Computed values

We ran r2SCAN on Ni3Cu in R-3m and found that its DOS within ~0.4 eV of EF is 1.012 states/eV per atom, its spin polarization ratio near the Fermi energy is -70.02 % and its highest spin magnetic moment among all atomic sites is 0.801 Bohr magnetons.
When Zr2TaSe4Te2 in C2/m is calculated with HSE06, the DOS within ~0.4 eV of EF is 0.312 states/eV per atom.
We ran optB86b-vdW on PtZn3 in P4/mmm and found that its DOS within ~0.4 eV of EF is 0.277 states/eV per atom.
When Ti4Bi2Sb5As in Amm2 (+2.4% biaxial strain in the (010) plane, other dimensions held) is calculated with MS0, the DOS within ~0.4 eV of EF is 0.460 states/eV per atom.
When Ti4RuPd in P4/mmm is calculated with r2SCAN, the DOS within ~0.4 eV of EF is 0.735 states/eV per atom.
We ran HSE06 on ZrNiB4 in Cmmm and found that its DOS within ~0.4 eV of EF is 0.221 states/eV per atom.
When Sc3ZnAlIn in I4/mmm is calculated with WC, the DOS within ~0.4 eV of EF is 0.653 states/eV per atom.
When La3Tl2 in Immm is calculated with PBEsol, the DOS within ~0.4 eV of EF is 1.046 states/eV per atom and the highest phonon frequency at q = 0 for the cell used in the calculation is 117.4 cm⁻¹.
When HfZrTa2Se8 in C2/m is calculated with optB88-vdW, the DOS within ~0.4 eV of EF is 0.381 states/eV per atom.
We ran PBEsol on Pd4Ni in C2/m and found that its DOS within ~0.4 eV of EF is 1.512 states/eV per atom, its spin polarization ratio near the Fermi energy is -34.40 % and its highest spin magnetic moment among all atomic sites is 0.932 Bohr magnetons.
We ran r2SCAN on Sc6BiSb3Te2 in C2 and found that its DOS within ~0.4 eV of EF is 0.452 states/eV per atom, its highest phonon frequency at q = 0 for the cell used in the calculation is 221.4 cm⁻¹ and its E_mix (ref. Sc3Sb2Te and Sc3Bi2Te, both Immm) is -0.082 meV per atom.
We ran HSE12s+SOC on Ti4GeSi7 in P4mm and found that its DOS within ~0.4 eV of EF is 0.546 states/eV per atom.